First-principles data

Q: What does HSEsol give for hexagonal NbCrSi (P-62m, #189)?
A: The computed electronic band gap is 0.00 eV.